Task: estimate the rev-vdW-DF2 result for the band of the O-H stretch of hydrogen-bonded OH bonded to Si (the lower in wavenumber of 2 such; one mode per cell) at the reacting site after the step O-HfCl3* + glycol → O-HfCl2(OCH2CH2OH)* + HCl (earlier: HfCl4 binds at O-H and loses Cl as HCl) on α-cristobalite SiO2(101) with 4.9 single silanols per nm² (1.6 nm² cell) (remark: not checked against measurements; the product may have lower forms).
Answer: out-of-plane IR intensity per cell 260 km/mol

Task: estimate the rev-vdW-DF2 on r2SCAN+rVV10 geometries result for one S atom on free-standing graphene with a Stone-Wales defect (at the transition state for passing through) (remark: bonds of the sheet break open; the atom heals the defect).
Answer: largest absolute site moment pointing against the main moment, in its PAW sphere 0.34 Bohr magnetons and magnitude of the largest atomic moment in its PAW sphere 0.44 Bohr magnetons

Task: estimate the rev-vdW-DF2 result for Si₂H₆ adsorbed on Br-precovered (6.5 nm⁻²) Si-terminated NbSi₂(101̄2) (surface cell area 1.53 nm²) (remark: this method missed its lab check on clean surfaces; the surface itself rearranges; an adsorbed state may be short-lived; it may split as it lands; it binds differently on the clean surface).
Answer: weakening of adsorption relative to the clean surface (positive if weaker) 0.64 eV

Task: estimate the LAK on r2SCAN geometries result for diamond-structure Ge (Fd-3m) in which Zn replaces 0.781% of the atoms (N_Zn = 3.4×10²⁰ cm⁻³) (neutral dopants in a periodic supercell, undoped r2SCAN lattice parameters, without SOC, CBM taken at L) (remark: not checked against measurements).
Answer: energy of the lowest split conduction-band-edge level in the doped crystal relative to the undoped edge 0.031 eV, spectral weight carried by the lowest level arising from the conduction-band-edge splitting 86 %, doping-induced shift of the second-lowest level of the split conduction band edge 0.112 eV and spectral weight of the second-lowest level of the split conduction band edge 11 %

Q: What does DLPNO-CCSD(T)/CBS//B3LYP-D4 plus ωB97M-V/SMD solvation give for the breaking of the Si–N bond by two molecules of aqueous HF in a Si(OH)₂F-NHSiH₃ cluster representing silicon nitride (3 additional explicit water molecules, 1 M preassociated etchant, associative pathway) (remark: this method missed its lab check)?
A: The G(reactant complex) − G(separated reactants) at 25 °C is 22.7 kJ mol⁻¹, the ΔG of TS1 for Si-F bond formation at 25 °C with respect to the separate reactants is 45.6 kJ mol⁻¹, the G_rel of the intermediate (adduct, 25 °C, separated reactants as reference) is -12.8 kJ mol⁻¹, the ΔG_TS2 relative to the free reactants (Si-N breaking, T = 25 °C) is -3.6 kJ mol⁻¹ and the relative free energy of the product complex (PC) at 25 °C, with the sum of the isolated reactants set to zero is -66.2 kJ mol⁻¹.

Q: What does DFT (r2SCAN) give for a Ga atom (neighbours O at 1.79, 1.83, 1.86 and 2.03 Å; nearest metal Ga at 3.07 Å; 2.4 Å from the defect) at interstitial H (charge +1; as a hydroxyl; nearest metals Ga at 2.4 Å, Ga at 2.4 Å, Ga at 2.6 Å, Ga at 2.7 Å and Ga at 3.4 Å) in amorphous-phase Ga₂O₃ (remark: such values missed their lab check; a learned potential made the glass)?
A: The ⁷¹Ga quadrupolar coupling constant C_Q is 32.3 MHz and the quadrupolar asymmetry parameter η_Q is 0.12.

Task: estimate the harmonic transition-state theory on RPBE//rev-vdW-DF2 result for the reaction Ni(Me-amd)2* → Ni(CH3NC(CH3)NCH2)(Me-amd)* + H* on Al/Ni-terminated NiAl(110) precovered with 7.3 CH3 per nm² (1.64 nm² cell, Me-amd: N,N'-dimethylacetamidinate) (remark: the barrier may be far too high, as the path may not begin at the reactant's lowest pose; the surface itself rearranges; the layer rearranges into a higher form than its reference, and a lower one may exist; may be too fast, as any rise to the separated fragments isn't counted).
Answer: log₁₀ of the reaction probability per gas-surface collision at 300 °C, without blocking by the layer -50.5

Task: estimate the DFT-LDA result for perovskite SrZrO₃:Ga,Ta (1 Ga_Zr + 1 Ta_Zr per 8 f.u.) (most stable configuration found, fully relaxed, P1̄ symmetry, pseudocubic a ≤ b ≤ c) (remark: not checked against measurements).
Answer: length of lattice vector a 4.014 Å, lattice parameter b 4.019 Å, lattice parameter c 4.025 Å, V/f.u. 64.92 Å3, mean octahedron–anion–octahedron bond angle 156.9 degrees and maximum deviation from 90° of the angles between lattice vectors 0.3 degrees

Task: estimate the HSE06 ΔSCF on r2SCAN+rVV10 geometries result for an O atom (in C5H2F6O2; bonded to H and C; donating an H bond to O) of reacted hexafluoroacetylacetone (enol) (inserted into a surface Si-Si bond) on Si(100)-(2×1), with one F on each dimer atom (coverage 0.85 per nm²) (remark: not checked against measurements; other products may be lower).
Answer: O 1s XPS binding-energy shift w.r.t. O bonded to H and C in gas-phase 1,1,1,5,5,5-hexafluoro-2,4-pentanedione (Hhfac) -1.16 eV

Q: What does rev-vdW-DF2 on r2SCAN+rVV10 geometries give for one Pt atom on free-standing pristine monolayer MoS₂ in the 1H phase, under 6% biaxial tension (remark: not checked against measurements; assumes that the spin changes freely)?
A: The permeation barrier across the sheet, referenced to the landing site is 1.31 eV.

Task: estimate the RPBE ΔSCF on r2SCAN+rVV10 geometries result for a surface Ta atom (bonded to 5 N, and to O of the adsorbate; 0.4 Å below the adsorbate-free surface's top heavy atom) beside intact adsorbed OH on clean cubic TaN(100) in a distorted geometry (adsorbate coverage of 0.65 per nm²) (remark: its lab check passed, but had no case like this; the thin slab distorts; the surface is metastable, as it has a lower form; the slab is probably too thin, so it may be 0.4 eV off; its calibration, in a metal, may not carry over).
Answer: Ta 4f7/2 core-level binding energy relative to E_F (calibrated against one experimental peak) 24.10 eV

Q: What does r2SCAN+rVV10 give for the Nb_6 cluster on a 1T-PtSe₂ monolayer (lowest-energy non-flat-lying structure)?
A: The shortest intracluster Nb–Nb distance is 2.51 Å, the d_min to surface Se is 2.50 Å, the Σq_Bader over the cluster atoms is 3.01 e, the μ_spin(cluster), Hirshfeld is 0.7 Bohr magnetons and the binding energy of the cluster to the surface, relative to the free cluster in the same frozen geometry (positive if bound) is 9.62 eV.